First-principles data

The reaction O-BH2* + O3 → O-BH(OOOH)* (oxidant's insertion; following O-H* + BH3 → O-BH2* + H2; the grafted B is bonded to one O of the surface) on silanol-terminated SiO2(101) in the α-cristobalite structure, α_OH = 4.9 OH/nm² (single silanols only) (surface supercell of 1.63 nm²) was studied in rev-vdW-DF2//r²SCAN+rVV10 (remark: not checked against measurements), where its adsorption energy before reaction, E(adsorbed) − E(separated) equals -0.29 eV and its energy change on going from the separated reactants to the product equals -3.97 eV.

Within RPBE//r²SCAN+rVV10, the etch step (*Si)2(*SiH)Si• + BCl3(g) → (*Si)2(*SiH)SiCl + BCl2(g) (the dangling bond taking Cl from BCl3) on H-Si(100) surface (2×1, 1 H on each dimer atom) (in-plane cell area of 1.18 nm²) (remark: not checked against measurements) is found to have an E_ads = E(surface + reactant) − E(surface) − E(reactant) of 0.28 eV, an overall reaction energy (isolated reactants to isolated products) of 0.92 eV, an energy of reaction from infinitely separated reactants to surface-bound products prior to desorption of 1.06 eV and an E_des of the gaseous product of -0.14 eV.